Calculated properties

InNa₂ (No. 63)
functional: r2SCAN+rVV10
average volume per atom: 26.7 Å^3/atom

Mg2PtCd (Fm-3m)
functional: r²SCAN
net magnetic moment μ: 0.00 μ_B/atom

AsN₃O₄Y₂ (No. 2)
functional: r2SCAN+rVV10
ΔHf: -1.98 eV atom⁻¹

Ba2OsC2 (P-3m1)
functional: PBE
volumetric mass density: 6.76 g/cm³
E_hull (compound itself excluded from the hull): 90 meV/atom
crystal binding energy relative to isolated atoms: 5.54 eV atom⁻¹
density of states at the Fermi level: 0.14 per eV per atom